## Cu(OH)F in Pna21
PBE0 results
net moment: 0.00 μB/atom

## EuPtGaSn in Cmc21
r²SCAN results
energy of formation: -0.84 eV/atom

## AsCl₅ (arsenic pentachloride) in #160
r2SCAN+D3 results
volume: 30.3 Å³/atom

## beta-magnesium chloride
vdW-DF3-opt2 results
net moment: 0.00 μB/atom

## Na₂SiO₂Te in #4
r²SCAN results
calculated least direct gap: 2.66 eV

## HfFeF₆ in #2
r2SCAN+U results
remark: the magnetic order is undecided
largest atomic moment: 3.49 μB
magnetisation: 0.38 T
lead of parallel spins over the best other order: 0.0 meV per magnetic atom

## Si2O3Br2 in Ccc2
r2SCAN+rVV10 results
density: 2.68 g/cm³
energy above competing phases: 43 meV/atom
cohesive energy: 5.26 eV/atom

## InLu₃Se₆ in #6
r2SCAN+rVV10 results
net moment: 0.00 μB/atom

## Ni₂TeO₆ in #149
r2SCAN+U results
calculated band gap: 1.26 eV

## Mn₂BeO₄ in #62
r2SCAN+U results
volume: 10.0 Å³/atom

## Na2ZnTiO4 in C2221
r²SCAN results
energy of formation: -2.38 eV/atom

## Ir₂Er₇Po₂ in #44
r²SCAN results
size of the change of volume for each F atom added: 3.3 Å³